Calculated properties

Task: estimate the a mean-field microkinetic model on r2SCAN+rVV10//rev-vdW-DF2 (worse than guessing on published processes) result for the thermal AB cycle for Ir ALD on Ir(111) (A: (MeCp)Ir(chd), B: H$_{2}$O$_{2}$) (doses: 10 Pa for 2 s then 100 Pa for 10 s, with 5 s purges, chd: 1,3-cyclohexadiene) (remark: this model missed its lab check; the model has no sink for the precursor's carbon, so any that stays limits growth; self-limited growth).
Answer: net growth per cycle of iridium at a deposition temperature of 300 °C 1.6 atoms/nm² and net growth per cycle of iridium at a deposition temperature of 400 °C 1.7 atoms/nm²